Compound  Symmetry  System  Functional  Remark  Isotropic ²⁹Si hyperfine coupling a [MHz]  Axial ²⁹Si hyperfine coupling b (A∥ = a + 2b) [MHz]
diamond cubic Si  -  Zn interstitial defect, charge +1, spin 1/2, about Td symmetry, nucleus: Si with 4 Si at 2.35 to 2.36 Å, 4.83 Å from the atom with the most spin, mean of 4 alike  r2SCAN on HSE06 geometries  probably depends on the cell's size; the isotropic part lacks core polarization  -65.9  -4.96
alpha-quartz SiO2  P3221, #154  substitutional C on the Si site adjacent to substitutional B on the Si site, charge 0, spin 1/2, about C1 symmetry, nucleus: Si with 4 O at 1.60 to 1.66 Å, 1.66 Å from the atom with the most spin  DD-PBE0 on HSE06 geometries  the isotropic part lacks core polarization  41.6  0.84
4H-SiC  P63mc  As on Si's site next to interstitial N, 4H polytype, charge +1, spin 1/2, on the quasi-cubic site of Si, about C1 symmetry, nucleus: Si with 4 C at 1.80 to 1.88 Å, 1.8 Å from the atom with the most spin  HSE06 hybrid DFT  the isotropic part lacks core polarization  31.8  1.09
β-Si3N4  P63/m, #176  H interstitial defect adjacent to a missing N atom, charge -1, spin 1/2, on the N site with 3 Si at a mean 1.74 Å, about C1 symmetry, nucleus: Si with 4 N at 1.73 to 1.74 Å, 3.08 Å from the atom with the most spin  r2SCAN on HSE06 geometries  this charge is never the stable one; the isotropic part lacks core polarization  -51.9  -3.04
ZrSiO4  I41/amd  N on O's site, charge 0, spin 1/2, about Cs symmetry, nucleus: Si with 3 O at 1.62 Å and 1 N at 1.71 Å, 1.71 Å from the atom with the most spin  HSE06 hybrid DFT  the isotropic part lacks core polarization  33.9  1.04
Si2N2O  Cmc21  C on N's site, charge 0, spin 1/2, about C1 symmetry, nucleus: Si with 1 O at 1.62 Å and 3 N at 1.72 to 1.73 Å, 4.44 Å from the atom with the most spin  DD-PBE0 on HSE06 geometries  the isotropic part lacks core polarization  -5.77  -0.77
zincblende Si0.5Ge0.5  -  H interstitial defect adjacent to a missing Si atom, an ordered alloy, charge -1, spin 1, about C3v symmetry, nucleus: Si with 4 Ge at 2.40 Å, 2.4 Å from the atom with the most spin, mean of 3 alike  DD-PBE0 on HSE06 geometries  the isotropic part lacks core polarization  -2.22  -1.02